Relaxed structures from a DFT study of the etch step *TiF3 + HF(g) → *TiF3-F + H (on 1 OH) (HF splitting its H-F bond; once the site has reacted with 3 HF) on bare anatase TiO2(001)

They can include metastable forms and reference structures, such as a clean host or a free molecule. Learned potentials proposed many of the starting structures, and made any amorphous part.

A slab (F3H3O72Ti36), relaxed in r2SCAN+rVV10 with the first 54 atoms held:
114
Lattice="11.3252 0 0 0 11.3252 0 0 0 22.5" pbc="T T F"
O 3.769 2.027 6
O 7.544 2.027 6
O 11.319 2.027 6
O 3.769 5.802 6
O 7.544 5.802 6
O 11.319 5.802 6
O 3.769 9.577 6
O 7.544 9.577 6
O 11.319 9.577 6
Ti 3.769 3.681 6.552
Ti 7.544 3.681 6.552
Ti 11.319 3.681 6.552
Ti 3.769 7.456 6.552
Ti 7.544 7.456 6.552
Ti 11.319 7.456 6.552
Ti 3.769 11.231 6.552
Ti 7.544 11.231 6.552
Ti 11.319 11.231 6.552
O 1.882 0.134 6.915
O 5.657 0.134 6.915
O 9.432 0.134 6.915
O 1.882 3.909 6.915
O 5.657 3.909 6.915
O 9.432 3.909 6.915
O 1.882 7.684 6.915
O 5.657 7.684 6.915
O 9.432 7.684 6.915
O 3.769 3.637 8.476
O 7.544 3.637 8.476
O 11.319 3.637 8.476
O 3.769 7.412 8.476
O 7.544 7.412 8.476
O 11.319 7.412 8.476
O 3.769 11.187 8.476
O 7.544 11.187 8.476
O 11.319 11.187 8.476
Ti 1.881 3.761 8.87
Ti 5.657 3.761 8.87
Ti 9.432 3.761 8.87
Ti 1.881 7.536 8.87
Ti 5.657 7.536 8.87
Ti 9.432 7.536 8.87
Ti 1.881 11.311 8.87
Ti 5.657 11.311 8.87
Ti 9.432 11.311 8.87
O 1.881 1.839 9.29
O 5.657 1.839 9.29
O 9.432 1.839 9.29
O 1.881 5.614 9.29
O 5.657 5.614 9.29
O 9.432 5.614 9.29
O 1.881 9.389 9.29
O 5.657 9.389 9.29
O 9.432 9.389 9.29
O 1.807 3.713 10.871
O 5.659 3.718 10.853
O 9.509 3.713 10.871
O 1.907 7.516 10.865
O 5.659 7.5 10.867
O 9.409 7.516 10.865
O 1.945 11.284 10.853
O 5.658 11.284 10.865
O 9.372 11.284 10.853
Ti 1.978 1.888 11.242
Ti 9.338 1.889 11.243
Ti 5.658 1.876 11.274
Ti 1.83 5.662 11.286
Ti 5.658 5.652 11.284
Ti 9.486 5.663 11.286
Ti 1.84 9.411 11.296
Ti 5.659 9.425 11.299
Ti 9.477 9.413 11.296
H 11.321 0.538 11.479
O 11.321 1.511 11.539
O 11.321 5.692 11.591
O 11.321 9.466 11.599
O 3.778 1.793 11.679
O 7.538 1.792 11.679
O 3.771 5.496 11.671
O 7.546 5.496 11.672
O 3.777 9.303 11.698
O 7.539 9.303 11.698
O 1.828 1.939 13.207
O 9.489 1.939 13.207
O 5.659 1.976 13.233
O 1.874 5.694 13.227
O 5.658 5.723 13.247
O 9.442 5.694 13.228
F 11.32 3.755 13.295
O 1.864 9.516 13.256
O 5.658 9.542 13.276
O 9.452 9.516 13.255
Ti 3.771 1.798 13.632
Ti 7.546 1.798 13.632
Ti 3.761 5.508 13.578
Ti 7.556 5.508 13.578
Ti 3.758 9.277 13.597
Ti 7.558 9.277 13.597
Ti 11.321 1.938 13.723
Ti 11.321 5.78 13.733
F 11.321 0.07 13.812
Ti 11.32 9.337 13.828
O 11.321 7.563 13.898
O 3.759 7.605 14.1
O 7.557 7.606 14.101
O 3.754 0.156 14.168
O 7.563 0.156 14.169
O 3.75 3.837 14.153
O 7.567 3.837 14.153
F 11.32 2.252 15.468
O 11.321 5.266 15.46
O 11.316 9.584 15.625
H 11.32 4.355 15.78
H 11.312 8.811 16.199

A slab (F3H3O72Ti36), relaxed in r2SCAN+rVV10 with the first 54 atoms held:
114
Lattice="11.3252 0 0 0 11.3252 0 0 0 22.5" pbc="T T F"
O 3.769 2.027 6
O 7.544 2.027 6
O 11.319 2.027 6
O 3.769 5.802 6
O 7.544 5.802 6
O 11.319 5.802 6
O 3.769 9.577 6
O 7.544 9.577 6
O 11.319 9.577 6
Ti 3.769 3.681 6.552
Ti 7.544 3.681 6.552
Ti 11.319 3.681 6.552
Ti 3.769 7.456 6.552
Ti 7.544 7.456 6.552
Ti 11.319 7.456 6.552
Ti 3.769 11.231 6.552
Ti 7.544 11.231 6.552
Ti 11.319 11.231 6.552
O 1.882 0.134 6.915
O 5.657 0.134 6.915
O 9.432 0.134 6.915
O 1.882 3.909 6.915
O 5.657 3.909 6.915
O 9.432 3.909 6.915
O 1.882 7.684 6.915
O 5.657 7.684 6.915
O 9.432 7.684 6.915
O 3.769 3.637 8.476
O 7.544 3.637 8.476
O 11.319 3.637 8.476
O 3.769 7.412 8.476
O 7.544 7.412 8.476
O 11.319 7.412 8.476
O 3.769 11.187 8.476
O 7.544 11.187 8.476
O 11.319 11.187 8.476
Ti 1.881 3.761 8.87
Ti 5.657 3.761 8.87
Ti 9.432 3.761 8.87
Ti 1.881 7.536 8.87
Ti 5.657 7.536 8.87
Ti 9.432 7.536 8.87
Ti 1.881 11.311 8.87
Ti 5.657 11.311 8.87
Ti 9.432 11.311 8.87
O 1.881 1.839 9.29
O 5.657 1.839 9.29
O 9.432 1.839 9.29
O 1.881 5.614 9.29
O 5.657 5.614 9.29
O 9.432 5.614 9.29
O 1.881 9.389 9.29
O 5.657 9.389 9.29
O 9.432 9.389 9.29
O 1.821 3.717 10.871
O 5.659 3.718 10.855
O 9.496 3.717 10.871
O 1.908 7.513 10.864
O 5.659 7.499 10.868
O 9.409 7.513 10.864
O 1.919 11.284 10.857
O 5.659 11.283 10.862
O 9.399 11.284 10.857
Ti 1.984 1.894 11.239
Ti 9.334 1.896 11.24
Ti 5.659 1.876 11.274
Ti 1.824 5.663 11.292
Ti 5.659 5.652 11.288
Ti 9.493 5.665 11.292
Ti 1.844 9.409 11.295
Ti 5.659 9.425 11.294
Ti 9.475 9.411 11.295
H 11.321 0.602 11.455
O 11.321 1.576 11.509
O 11.321 5.664 11.588
O 11.321 9.421 11.614
O 3.781 1.783 11.679
O 7.536 1.782 11.679
O 3.769 5.498 11.678
O 7.548 5.498 11.678
O 3.779 9.303 11.693
O 7.538 9.303 11.693
O 1.826 1.953 13.2
O 5.659 1.97 13.235
O 9.491 1.952 13.2
O 1.867 5.695 13.239
O 9.45 5.696 13.238
O 5.659 5.719 13.25
O 1.875 9.502 13.25
O 5.658 9.547 13.273
O 9.443 9.502 13.25
F 11.32 3.766 13.52
F 11.321 0.041 13.568
Ti 3.771 1.799 13.632
Ti 7.548 1.798 13.632
Ti 3.759 5.505 13.579
Ti 7.558 5.505 13.58
Ti 3.763 9.272 13.595
Ti 7.554 9.273 13.596
Ti 11.322 1.917 13.718
Ti 11.321 5.795 13.785
Ti 11.321 9.343 13.789
O 11.322 7.566 13.924
O 3.767 7.603 14.1
O 7.55 7.604 14.101
O 3.743 0.159 14.176
O 7.574 0.158 14.175
O 3.753 3.832 14.151
O 7.565 3.832 14.15
F 11.322 1.806 15.477
O 11.321 5.397 15.552
O 11.321 9.722 15.56
H 11.321 10.623 15.903
H 11.32 6.106 16.203

A slab (F4H4O72Ti36), relaxed in r2SCAN+rVV10 with the first 54 atoms held:
116
Lattice="11.3252 0 0 0 11.3252 0 0 0 25" pbc="T T F"
O 3.769 2.027 6
O 7.544 2.027 6
O 11.319 2.027 6
O 3.769 5.802 6
O 7.544 5.802 6
O 11.319 5.802 6
O 3.769 9.577 6
O 7.544 9.577 6
O 11.319 9.577 6
Ti 3.769 3.681 6.552
Ti 7.544 3.681 6.552
Ti 11.319 3.681 6.552
Ti 3.769 7.456 6.552
Ti 7.544 7.456 6.552
Ti 11.319 7.456 6.552
Ti 3.769 11.231 6.552
Ti 7.544 11.231 6.552
Ti 11.319 11.231 6.552
O 1.882 0.134 6.915
O 5.657 0.134 6.915
O 9.432 0.134 6.915
O 1.882 3.909 6.915
O 5.657 3.909 6.915
O 9.432 3.909 6.915
O 1.882 7.684 6.915
O 5.657 7.684 6.915
O 9.432 7.684 6.915
O 3.769 3.637 8.476
O 7.544 3.637 8.476
O 11.319 3.637 8.476
O 3.769 7.412 8.476
O 7.544 7.412 8.476
O 11.319 7.412 8.476
O 3.769 11.187 8.476
O 7.544 11.187 8.476
O 11.319 11.187 8.476
Ti 1.881 3.761 8.87
Ti 5.657 3.761 8.87
Ti 9.432 3.761 8.87
Ti 1.881 7.536 8.87
Ti 5.657 7.536 8.87
Ti 9.432 7.536 8.87
Ti 1.881 11.311 8.87
Ti 5.657 11.311 8.87
Ti 9.432 11.311 8.87
O 1.881 1.839 9.29
O 5.657 1.839 9.29
O 9.432 1.839 9.29
O 1.881 5.614 9.29
O 5.657 5.614 9.29
O 9.432 5.614 9.29
O 1.881 9.389 9.29
O 5.657 9.389 9.29
O 9.432 9.389 9.29
O 1.805 3.704 10.872
O 5.662 3.715 10.858
O 9.491 3.711 10.873
O 1.887 7.516 10.869
O 5.628 7.503 10.859
O 9.438 7.517 10.86
O 1.947 11.292 10.853
O 5.66 11.288 10.868
O 9.361 11.287 10.852
Ti 1.994 1.883 11.241
Ti 9.299 1.884 11.239
Ti 5.679 1.878 11.289
Ti 1.823 5.657 11.286
Ti 5.652 5.655 11.281
Ti 9.474 5.658 11.285
Ti 1.834 9.409 11.294
Ti 5.647 9.421 11.295
Ti 9.473 9.407 11.291
H 11.313 0.544 11.471
O 11.322 1.516 11.559
O 7.539 5.542 11.645
O 11.318 5.661 11.594
O 11.318 9.494 11.596
O 3.789 1.804 11.705
O 7.529 1.807 11.721
O 3.756 5.484 11.664
O 3.763 9.308 11.692
O 7.533 9.279 11.68
O 1.817 1.941 13.231
O 9.482 1.89 13.188
O 1.865 5.675 13.229
O 9.443 5.72 13.214
O 5.636 5.758 13.228
O 9.453 9.496 13.244
O 5.681 1.947 13.283
O 1.857 9.524 13.253
O 5.642 9.51 13.261
F 11.298 3.745 13.355
Ti 3.797 1.796 13.649
Ti 3.755 5.504 13.57
Ti 7.543 5.557 13.568
Ti 3.747 9.27 13.595
Ti 7.549 9.27 13.578
Ti 7.567 1.726 13.731
Ti 11.318 1.916 13.668
Ti 11.31 5.786 13.725
Ti 11.314 9.333 13.822
F 0.009 0.065 13.85
O 0.015 7.564 13.88
O 7.533 0.03 14.061
O 7.538 3.907 14.089
O 3.733 7.6 14.097
O 7.552 7.613 14.139
O 3.747 0.153 14.183
O 3.756 3.831 14.154
F 10.937 2.189 15.462
O 11.285 5.307 15.469
O 11.285 9.568 15.623
F 8.465 1.943 15.716
H 9.426 2.044 15.69
H 11.237 4.407 15.809
H 11.267 8.783 16.181

A slab (F4H4O72Ti36), relaxed in r2SCAN+rVV10 with the first 54 atoms held:
116
Lattice="11.3252 0 0 0 11.3252 0 0 0 25" pbc="T T F"
O 3.769 2.027 6
O 7.544 2.027 6
O 11.319 2.027 6
O 3.769 5.802 6
O 7.544 5.802 6
O 11.319 5.802 6
O 3.769 9.577 6
O 7.544 9.577 6
O 11.319 9.577 6
Ti 3.769 3.681 6.552
Ti 7.544 3.681 6.552
Ti 11.319 3.681 6.552
Ti 3.769 7.456 6.552
Ti 7.544 7.456 6.552
Ti 11.319 7.456 6.552
Ti 3.769 11.231 6.552
Ti 7.544 11.231 6.552
Ti 11.319 11.231 6.552
O 1.882 0.134 6.915
O 5.657 0.134 6.915
O 9.432 0.134 6.915
O 1.882 3.909 6.915
O 5.657 3.909 6.915
O 9.432 3.909 6.915
O 1.882 7.684 6.915
O 5.657 7.684 6.915
O 9.432 7.684 6.915
O 3.769 3.637 8.476
O 7.544 3.637 8.476
O 11.319 3.637 8.476
O 3.769 7.412 8.476
O 7.544 7.412 8.476
O 11.319 7.412 8.476
O 3.769 11.187 8.476
O 7.544 11.187 8.476
O 11.319 11.187 8.476
Ti 1.881 3.761 8.87
Ti 5.657 3.761 8.87
Ti 9.432 3.761 8.87
Ti 1.881 7.536 8.87
Ti 5.657 7.536 8.87
Ti 9.432 7.536 8.87
Ti 1.881 11.311 8.87
Ti 5.657 11.311 8.87
Ti 9.432 11.311 8.87
O 1.881 1.839 9.29
O 5.657 1.839 9.29
O 9.432 1.839 9.29
O 1.881 5.614 9.29
O 5.657 5.614 9.29
O 9.432 5.614 9.29
O 1.881 9.389 9.29
O 5.657 9.389 9.29
O 9.432 9.389 9.29
O 1.809 3.708 10.873
O 5.662 3.714 10.86
O 9.486 3.715 10.873
O 1.905 7.514 10.864
O 5.627 7.503 10.859
O 9.421 7.515 10.856
O 1.923 11.29 10.858
O 5.66 11.287 10.866
O 9.385 11.286 10.857
Ti 1.992 1.889 11.244
Ti 9.3 1.89 11.241
Ti 5.679 1.878 11.291
Ti 1.82 5.66 11.286
Ti 5.652 5.655 11.282
Ti 9.477 5.661 11.284
Ti 1.837 9.407 11.291
Ti 5.648 9.421 11.292
Ti 9.473 9.405 11.288
H 11.312 0.585 11.461
O 11.321 1.557 11.544
O 7.539 5.543 11.647
O 11.318 5.677 11.584
O 11.318 9.435 11.602
O 3.789 1.794 11.706
O 7.529 1.798 11.721
O 3.756 5.483 11.667
O 3.763 9.314 11.691
O 7.534 9.283 11.679
O 1.82 1.944 13.232
O 9.479 1.899 13.186
O 1.859 5.688 13.233
O 9.45 5.73 13.218
O 5.636 5.764 13.229
O 9.454 9.476 13.242
O 5.681 1.94 13.286
O 1.855 9.499 13.252
O 5.643 9.507 13.259
F 11.294 3.749 13.395
Ti 3.794 1.788 13.647
Ti 3.755 5.504 13.568
Ti 7.543 5.558 13.567
Ti 3.749 9.271 13.595
Ti 7.547 9.27 13.578
F 0.013 0.047 13.704
Ti 7.57 1.722 13.733
Ti 11.316 1.917 13.681
Ti 11.31 5.787 13.748
Ti 11.313 9.332 13.805
O 0.009 7.556 13.981
O 7.54 0.023 14.061
O 3.76 3.831 14.146
O 7.533 3.909 14.082
O 3.737 7.604 14.108
O 7.55 7.616 14.15
O 3.744 0.141 14.179
F 10.93 2.012 15.463
O 11.295 5.255 15.488
O 11.283 9.691 15.593
F 8.462 1.947 15.709
H 9.43 1.997 15.692
H 11.289 5.868 16.228
H 11.256 8.97 16.227

A slab (F4H4O72Ti36), relaxed in r2SCAN+rVV10 with the first 54 atoms held:
116
Lattice="11.3252 0 0 0 11.3252 0 0 0 25" pbc="T T F"
O 3.769 2.027 6
O 7.544 2.027 6
O 11.319 2.027 6
O 3.769 5.802 6
O 7.544 5.802 6
O 11.319 5.802 6
O 3.769 9.577 6
O 7.544 9.577 6
O 11.319 9.577 6
Ti 3.769 3.681 6.552
Ti 7.544 3.681 6.552
Ti 11.319 3.681 6.552
Ti 3.769 7.456 6.552
Ti 7.544 7.456 6.552
Ti 11.319 7.456 6.552
Ti 3.769 11.231 6.552
Ti 7.544 11.231 6.552
Ti 11.319 11.231 6.552
O 1.882 0.134 6.915
O 5.657 0.134 6.915
O 9.432 0.134 6.915
O 1.882 3.909 6.915
O 5.657 3.909 6.915
O 9.432 3.909 6.915
O 1.882 7.684 6.915
O 5.657 7.684 6.915
O 9.432 7.684 6.915
O 3.769 3.637 8.476
O 7.544 3.637 8.476
O 11.319 3.637 8.476
O 3.769 7.412 8.476
O 7.544 7.412 8.476
O 11.319 7.412 8.476
O 3.769 11.187 8.476
O 7.544 11.187 8.476
O 11.319 11.187 8.476
Ti 1.881 3.761 8.87
Ti 5.657 3.761 8.87
Ti 9.432 3.761 8.87
Ti 1.881 7.536 8.87
Ti 5.657 7.536 8.87
Ti 9.432 7.536 8.87
Ti 1.881 11.311 8.87
Ti 5.657 11.311 8.87
Ti 9.432 11.311 8.87
O 1.881 1.839 9.29
O 5.657 1.839 9.29
O 9.432 1.839 9.29
O 1.881 5.614 9.29
O 5.657 5.614 9.29
O 9.432 5.614 9.29
O 1.881 9.389 9.29
O 5.657 9.389 9.29
O 9.432 9.389 9.29
O 1.824 3.713 10.875
O 5.642 3.719 10.855
O 9.501 3.712 10.87
O 1.893 7.516 10.863
O 5.669 7.5 10.865
O 9.411 7.514 10.868
O 1.942 11.285 10.855
O 5.656 11.284 10.866
O 9.362 11.286 10.852
Ti 9.331 1.888 11.244
Ti 1.965 1.889 11.252
Ti 5.651 1.876 11.276
Ti 1.817 5.663 11.285
Ti 5.67 5.652 11.279
Ti 9.489 5.661 11.289
Ti 1.826 9.412 11.29
Ti 5.665 9.423 11.293
Ti 9.472 9.414 11.294
H 11.315 0.549 11.484
O 11.316 1.523 11.533
O 11.32 5.666 11.579
O 11.315 9.472 11.583
O 3.772 1.778 11.687
O 7.525 1.798 11.685
O 3.775 5.536 11.671
O 7.551 5.492 11.673
O 3.778 9.297 11.69
O 7.535 9.302 11.695
O 1.831 1.94 13.223
O 9.478 1.935 13.202
O 5.64 1.982 13.245
O 1.874 5.7 13.222
O 5.666 5.72 13.241
O 9.448 5.671 13.239
O 1.868 9.491 13.248
O 9.441 9.529 13.248
O 5.654 9.526 13.273
F 0.008 3.75 13.372
Ti 3.76 1.755 13.628
Ti 7.537 1.797 13.638
Ti 7.565 5.5 13.583
Ti 3.771 5.594 13.56
Ti 3.756 9.272 13.572
Ti 7.558 9.275 13.598
F 0.013 0.048 13.728
Ti 11.298 1.924 13.753
Ti 0.003 5.776 13.76
O 11.286 7.572 13.832
Ti 11.313 9.335 13.82
O 3.751 0.103 14.121
O 3.762 7.575 14.085
O 7.564 7.604 14.097
O 7.547 0.152 14.164
O 7.557 3.83 14.151
O 3.727 3.893 14.204
H 2.776 3.779 15.295
F 11.163 2.05 15.487
O 0.137 5.362 15.484
O 11.322 9.578 15.612
H 0.694 4.649 15.856
F 2.124 3.608 16.024
H 11.323 8.82 16.206

A slab (F4H4O72Ti36), relaxed in r2SCAN+rVV10 with the first 54 atoms held:
116
Lattice="11.3252 0 0 0 11.3252 0 0 0 25" pbc="T T F"
O 3.769 2.027 6
O 7.544 2.027 6
O 11.319 2.027 6
O 3.769 5.802 6
O 7.544 5.802 6
O 11.319 5.802 6
O 3.769 9.577 6
O 7.544 9.577 6
O 11.319 9.577 6
Ti 3.769 3.681 6.552
Ti 7.544 3.681 6.552
Ti 11.319 3.681 6.552
Ti 3.769 7.456 6.552
Ti 7.544 7.456 6.552
Ti 11.319 7.456 6.552
Ti 3.769 11.231 6.552
Ti 7.544 11.231 6.552
Ti 11.319 11.231 6.552
O 1.882 0.134 6.915
O 5.657 0.134 6.915
O 9.432 0.134 6.915
O 1.882 3.909 6.915
O 5.657 3.909 6.915
O 9.432 3.909 6.915
O 1.882 7.684 6.915
O 5.657 7.684 6.915
O 9.432 7.684 6.915
O 3.769 3.637 8.476
O 7.544 3.637 8.476
O 11.319 3.637 8.476
O 3.769 7.412 8.476
O 7.544 7.412 8.476
O 11.319 7.412 8.476
O 3.769 11.187 8.476
O 7.544 11.187 8.476
O 11.319 11.187 8.476
Ti 1.881 3.761 8.87
Ti 5.657 3.761 8.87
Ti 9.432 3.761 8.87
Ti 1.881 7.536 8.87
Ti 5.657 7.536 8.87
Ti 9.432 7.536 8.87
Ti 1.881 11.311 8.87
Ti 5.657 11.311 8.87
Ti 9.432 11.311 8.87
O 1.881 1.839 9.29
O 5.657 1.839 9.29
O 9.432 1.839 9.29
O 1.881 5.614 9.29
O 5.657 5.614 9.29
O 9.432 5.614 9.29
O 1.881 9.389 9.29
O 5.657 9.389 9.29
O 9.432 9.389 9.29
O 1.951 11.286 10.849
O 1.824 3.717 10.868
O 5.692 3.715 10.855
O 9.505 3.707 10.87
O 1.896 7.518 10.866
O 5.655 7.498 10.864
O 9.45 7.511 10.87
O 5.685 11.283 10.863
O 9.361 11.286 10.861
Ti 9.381 1.875 11.2
Ti 1.958 1.896 11.255
Ti 5.667 1.872 11.27
Ti 1.841 5.665 11.294
Ti 5.664 5.652 11.286
Ti 9.511 5.659 11.291
Ti 1.854 9.424 11.292
Ti 5.661 9.42 11.296
Ti 9.485 9.402 11.302
O 11.304 1.539 11.503
H 11.32 0.568 11.572
O 0.008 5.647 11.603
O -0.001 9.491 11.62
O 3.793 1.787 11.674
O 7.57 1.78 11.715
O 3.778 5.488 11.671
O 7.56 5.53 11.675
O 3.785 9.309 11.691
O 7.546 9.276 11.685
O 1.872 1.921 13.185
O 5.653 1.963 13.245
O 9.468 5.581 13.234
O 1.891 5.727 13.237
O 5.661 5.719 13.243
O 1.874 9.557 13.24
O 9.493 2.205 13.297
O 5.677 9.53 13.267
O 9.441 9.465 13.25
H 9.439 3.167 13.461
F 0.177 3.701 13.46
F 11.034 0.159 13.642
Ti 3.758 1.763 13.637
Ti 7.482 1.788 13.648
Ti 3.764 5.5 13.585
Ti 7.556 5.526 13.58
Ti 7.567 9.239 13.581
Ti 3.768 9.292 13.6
Ti 0.016 5.776 13.78
Ti 0.016 9.341 13.798
O 11.308 7.568 13.893
O 3.787 0.111 14.15
O 7.615 0.14 14.13
Ti 0.194 1.894 14.135
O 3.752 3.83 14.143
O 3.769 7.625 14.099
O 7.57 7.557 14.086
O 7.551 3.842 14.151
F 1.192 1.147 15.45
F 10.639 2.65 15.544
O 11.26 5.334 15.508
O 0.18 9.756 15.534
H 11.064 4.435 15.817
H 0.471 10.628 15.839

A slab (F4H4O72Ti36), relaxed in r2SCAN+rVV10 with the first 54 atoms held:
116
Lattice="11.3252 0 0 0 11.3252 0 0 0 25" pbc="T T F"
O 3.769 2.027 6
O 7.544 2.027 6
O 11.319 2.027 6
O 3.769 5.802 6
O 7.544 5.802 6
O 11.319 5.802 6
O 3.769 9.577 6
O 7.544 9.577 6
O 11.319 9.577 6
Ti 3.769 3.681 6.552
Ti 7.544 3.681 6.552
Ti 11.319 3.681 6.552
Ti 3.769 7.456 6.552
Ti 7.544 7.456 6.552
Ti 11.319 7.456 6.552
Ti 3.769 11.231 6.552
Ti 7.544 11.231 6.552
Ti 11.319 11.231 6.552
O 1.882 0.134 6.915
O 5.657 0.134 6.915
O 9.432 0.134 6.915
O 1.882 3.909 6.915
O 5.657 3.909 6.915
O 9.432 3.909 6.915
O 1.882 7.684 6.915
O 5.657 7.684 6.915
O 9.432 7.684 6.915
O 3.769 3.637 8.476
O 7.544 3.637 8.476
O 11.319 3.637 8.476
O 3.769 7.412 8.476
O 7.544 7.412 8.476
O 11.319 7.412 8.476
O 3.769 11.187 8.476
O 7.544 11.187 8.476
O 11.319 11.187 8.476
Ti 1.881 3.761 8.87
Ti 5.657 3.761 8.87
Ti 9.432 3.761 8.87
Ti 1.881 7.536 8.87
Ti 5.657 7.536 8.87
Ti 9.432 7.536 8.87
Ti 1.881 11.311 8.87
Ti 5.657 11.311 8.87
Ti 9.432 11.311 8.87
O 1.881 1.839 9.29
O 5.657 1.839 9.29
O 9.432 1.839 9.29
O 1.881 5.614 9.29
O 5.657 5.614 9.29
O 9.432 5.614 9.29
O 1.881 9.389 9.29
O 5.657 9.389 9.29
O 9.432 9.389 9.29
O 2.034 11.28 10.843
O 9.276 11.283 10.845
O 1.823 3.714 10.865
O 5.693 3.722 10.861
O 9.506 3.705 10.865
O 1.849 7.518 10.874
O 5.663 7.497 10.861
O 9.498 7.515 10.88
O 5.683 11.282 10.87
Ti 9.406 1.866 11.212
Ti 1.936 1.884 11.265
Ti 5.664 1.874 11.289
Ti 1.833 5.652 11.289
Ti 5.669 5.65 11.289
Ti 9.524 5.652 11.288
Ti 1.861 9.432 11.281
Ti 5.665 9.421 11.292
Ti 9.481 9.421 11.279
O 11.3 1.425 11.404
H 11.323 0.46 11.541
O 0.01 5.564 11.598
O 0 9.632 11.587
O 3.787 1.81 11.684
O 7.573 1.8 11.724
O 3.774 5.511 11.676
O 7.576 5.542 11.685
O 3.789 9.282 11.691
O 7.549 9.259 11.684
O 1.815 1.974 13.156
O 5.67 5.743 13.246
O 1.873 9.551 13.238
O 9.45 9.574 13.23
O 5.649 1.962 13.258
O 9.556 2.239 13.269
O 9.495 5.555 13.258
O 1.869 5.681 13.25
O 5.679 9.542 13.272
H 9.501 3.203 13.41
Ti 3.721 1.791 13.634
Ti 7.502 1.815 13.64
Ti 3.766 5.518 13.585
Ti 7.567 5.54 13.583
O 11.293 7.614 13.553
Ti 3.767 9.298 13.592
Ti 7.573 9.277 13.575
Ti 0 9.376 13.735
F 11.322 0.166 13.837
Ti 0.022 5.853 13.808
O 3.74 0.127 14.124
O 7.627 0.162 14.122
F 0.113 3.768 14.145
O 3.766 3.852 14.138
O 3.756 7.632 14.109
O 7.614 7.596 14.086
O 7.551 3.86 14.153
Ti 0.291 1.922 14.426
F 1.599 1.814 15.63
O 0.018 5.969 15.609
O 11.3 9.42 15.552
F 10.421 1.734 15.74
H 11.321 6.839 16.027
H 11.222 10.202 16.109

A slab (F4H4O72Ti36), relaxed in r2SCAN+rVV10 with the first 54 atoms held:
116
Lattice="11.3252 0 0 0 11.3252 0 0 0 25" pbc="T T F"
O 3.769 2.027 6
O 7.544 2.027 6
O 11.319 2.027 6
O 3.769 5.802 6
O 7.544 5.802 6
O 11.319 5.802 6
O 3.769 9.577 6
O 7.544 9.577 6
O 11.319 9.577 6
Ti 3.769 3.681 6.552
Ti 7.544 3.681 6.552
Ti 11.319 3.681 6.552
Ti 3.769 7.456 6.552
Ti 7.544 7.456 6.552
Ti 11.319 7.456 6.552
Ti 3.769 11.231 6.552
Ti 7.544 11.231 6.552
Ti 11.319 11.231 6.552
O 1.882 0.134 6.915
O 5.657 0.134 6.915
O 9.432 0.134 6.915
O 1.882 3.909 6.915
O 5.657 3.909 6.915
O 9.432 3.909 6.915
O 1.882 7.684 6.915
O 5.657 7.684 6.915
O 9.432 7.684 6.915
O 3.769 3.637 8.476
O 7.544 3.637 8.476
O 11.319 3.637 8.476
O 3.769 7.412 8.476
O 7.544 7.412 8.476
O 11.319 7.412 8.476
O 3.769 11.187 8.476
O 7.544 11.187 8.476
O 11.319 11.187 8.476
Ti 1.881 3.761 8.87
Ti 5.657 3.761 8.87
Ti 9.432 3.761 8.87
Ti 1.881 7.536 8.87
Ti 5.657 7.536 8.87
Ti 9.432 7.536 8.87
Ti 1.881 11.311 8.87
Ti 5.657 11.311 8.87
Ti 9.432 11.311 8.87
O 1.881 1.839 9.29
O 5.657 1.839 9.29
O 9.432 1.839 9.29
O 1.881 5.614 9.29
O 5.657 5.614 9.29
O 9.432 5.614 9.29
O 1.881 9.389 9.29
O 5.657 9.389 9.29
O 9.432 9.389 9.29
O 1.999 11.281 10.844
O 1.819 3.716 10.868
O 5.696 3.72 10.856
O 9.516 3.705 10.872
O 1.876 7.519 10.869
O 5.66 7.499 10.861
O 9.475 7.514 10.875
O 5.684 11.281 10.867
O 9.318 11.284 10.852
Ti 9.4 1.868 11.214
Ti 1.955 1.884 11.255
Ti 5.667 1.873 11.277
Ti 1.846 5.658 11.289
Ti 5.668 5.651 11.283
Ti 9.512 5.656 11.286
Ti 1.853 9.427 11.29
Ti 5.664 9.42 11.299
Ti 9.49 9.414 11.29
O 11.304 1.464 11.473
H 0.001 0.495 11.563
O 0.011 5.621 11.616
O 0.001 9.559 11.594
O 3.798 1.798 11.675
O 7.572 1.785 11.718
O 3.778 5.499 11.669
O 7.567 5.537 11.674
O 3.784 9.298 11.699
O 7.552 9.27 11.689
O 1.869 1.921 13.152
O 9.475 5.589 13.236
O 1.889 5.739 13.238
O 5.666 5.746 13.241
O 9.46 9.543 13.246
O 5.651 1.973 13.253
O 9.505 2.195 13.295
O 5.68 9.534 13.27
O 1.86 9.568 13.252
H 9.469 3.157 13.447
Ti 3.747 1.773 13.643
Ti 7.493 1.796 13.642
F 0.19 3.714 13.564
Ti 3.768 5.521 13.583
Ti 7.559 5.542 13.58
Ti 3.765 9.307 13.601
Ti 7.574 9.271 13.58
Ti 0.017 5.803 13.757
O 11.307 7.6 13.798
Ti 0.004 9.37 13.813
F 11.205 0.206 13.926
O 3.78 0.112 14.135
O 7.609 0.144 14.124
O 3.754 3.855 14.137
O 7.552 3.864 14.149
O 3.759 7.642 14.12
O 7.6 7.59 14.093
Ti 0.304 1.968 14.308
O 11.253 5.452 15.519
F 1.551 1.73 15.565
F 10.583 2.605 15.644
O 0.023 9.565 15.611
H 11.059 4.584 15.901
H 0.043 8.791 16.183
